{"formula": "tantalum borate (TaBO₄)", "sg": "I4₁/amd", "case": "gap: G0W0, wavelength: 589, thickness: 500", "xc": "an independent-particle absorption spectrum (r²SCAN, shifted to G0W0's gap)", "calculated height of the onset of absorption above the band gap [eV]": 0.17, "refractive index at 589 nm": 2.10, "birefringence at 589 nm": 0.063}
{"formula": "La₃Pd₃Au₂", "sg": "P6̄2m", "xc": "r²SCAN", "shear modulus [GPa]": 29, "Young's modulus [GPa]": 78}
{"formula": "AuScW2O8", "sg": "P2/c", "xc": "an optimally tuned hybrid (PBE-based, with a spin-orbit correction)", "calculated excess of the least direct gap over the band gap, by the optimally tuned hybrid [eV]": 0.27}
{"formula": "LaCdO", "sg": "P4/nmm", "xc": "r²SCAN, harmonic", "lowest optical phonon at Γ (negative if imaginary) by r2SCAN [cm⁻¹]": 45, "highest phonon at Γ without the LO shift by r2SCAN [cm⁻¹]": 428, "lowest phonon among the waves that double the cell (negative if imaginary) by r2SCAN [cm⁻¹]": -5, "top of the phonon spectrum by r2SCAN [cm⁻¹]": 517}
{"formula": "HfZr₄O", "sg": "C2/c", "case": "(111̄)-oriented surface", "xc": "r²SCAN", "surface energy [J/m2]": 2.0}
{"formula": "LiLaBi₂", "sg": "P4/nmm", "case": "(111)-oriented surface", "xc": "r²SCAN+rVV10", "surface energy [J/m2]": 0.9}
{"formula": "ScHf₅N₄", "sg": "C2/m", "case": "(201)-oriented surface", "xc": "LDA", "work function [eV]": 4.2}
{"formula": "HfSnO₄", "sg": "Cmmm", "xc": "r²SCAN", "shear modulus [GPa]": 104, "Young's modulus [GPa]": 268}
{"formula": "LiTa₃O₈", "sg": "P2₁/c", "xc": "r²SCAN+rVV10", "magnetic moment [μB/atom]": 0.0}
{"formula": "Sr3Mn2O6", "sg": "I4/mmm", "xc": "r²SCAN", "shear modulus [GPa]": 81, "Young's modulus [GPa]": 202}
{"formula": "Y₇MoNi₈Bi₈", "sg": "F4̄3m", "case": "(100)-oriented surface", "xc": "r²SCAN", "surface energy [J/m2]": 1.1}
{"formula": "K₃La(PO₄)₂", "sg": "P2₁/m", "xc": "r²SCAN+rVV10", "shear modulus [GPa]": 28, "Young's modulus [GPa]": 73}